PBEsol+DMFT run on cubic PtSiTi [F-43m, #216], under biaxial strain of +1% in the (001) plane finished: largest persistent d-electron local moment in the paramagnet = 0.019 μ_B, maximum instantaneous local moment of a d shell = 1.574 μ_B
r2SCAN+D3(BJ) run on AlTe [R-3m], started as C2/m finished: calculated E_gap = 1.27 eV
vdW-DF2 run on trigonal Cd3SeTe5Zn3 [P3m1, #156] finished: calculated E_gap = 0.00 eV
SG4 run on tetragonal CaCdMgZn2 [I-4m2, #119] finished: atomic volume = 21.4 Å³ per atom
DD-r2SCANH run on ε-Bi2O3 [Pccn] finished: calculated E_gap = 3.88 eV [experiment: Bi2O3 (α, monoclinic, P21/c): band gap 2.85 eV]
GGA-PBEsol run on monoclinic AlNaO8Se2 [C2/m, #12] finished: conduction-band effective mass = 0.56 mₑ
r2SCAN0 run on rhombohedral Al2B2GaSb5 [R3m, #160] finished: atomic volume = 24.2 Å³ per atom
r2SCAN meta-GGA run on Au3Zn [Cmmm], on the lattice of Au3Ag finished: mean nearest-neighbour distance = 2.906 Å, mean distance between the zinc site and the 12 closest atoms = 2.911 Å
GGA-PBEsol run on monoclinic PbSn2Ta9 [C2/m, #12], under biaxial strain of -1.2% in the (100) plane finished: atomic volume = 18.2 Å³ per atom
GGA-PBEsol run on W2RuPt3Ni2 [Fmmm] (remark: doubtful: the cell and its end members may not have kept one structure) finished: energy relative to the composition-weighted average of WRu2Ni and WPt2Ni in their P4/mmm forms = -34.70 meV per atom
r2SCAN meta-GGA run on rhombohedral B2O6PtSr [R-3, #148], at p = 4 GPa finished: lowest zone-center optical phonon frequency (negative if imaginary) = 126.0 1/cm, one-third of the trace of the high-frequency dielectric tensor = 4.096, polarization-averaged long-wavelength refractive index = 2.024, refractive index difference n_e − n_o = -0.346
GGA-PBEsol run on tetragonal AgHgNaSiTe4 [I-4, #82] finished: atomic volume = 32.4 Å³ per atom